CdMnZnSe3 (space group Imm2) by AM05 (remark: not the ground state) → net magnetization 0.83 μB per atom
MnCoAgSn (space group F-43m), +0.8% uniaxial strain along [111] by WC → net magnetization 1.05 μB per atom
MnPtAgAl (space group F-43m) by LDA → net magnetization 0.91 μB per atom
MgNiS2 (space group Fd-3m) by LDA → net magnetization 0.19 μB per atom
Fe3Co2Ni (space group Cmmm), +2% biaxial strain in the (001) plane by PBE → net magnetization 2.07 μB per atom
ScMn2Sb2 (space group P-3m1), +1.2% biaxial strain in the (0001) plane by PW91 → net magnetization 0.00 μB per atom
Mn3Fe3GaGe (space group P4mm), +1.5% biaxial strain in the (001) plane by PBEsol → net magnetization 1.51 μB per atom
Fe3Al (space group P6_3/mmc), at 12 GPa by revTPSS → net magnetization 1.58 μB per atom [experiment: Fe3Al (Fm-3m) at ambient pressure: saturation moment per atom = 1.3 μB]
MnAu4 (space group I4/m) by SCAN → net magnetization 0.86 μB per atom [experiment: saturation moment per atom = 0.83 μB (Ni4Mo type, 0 K, ordered state)]
manganite (HMnO2), at 4 GPa by WC → net magnetization 0.00 μB per atom
Li2FeTe2 (space group P-4m2), +0.5% biaxial strain in the (001) plane by r2SCAN (remark: not the ground state) → net magnetization 0.80 μB per atom
Ag2Hf2MnF14 (space group C2/m) by r2SCAN → net magnetization 0.24 μB per atom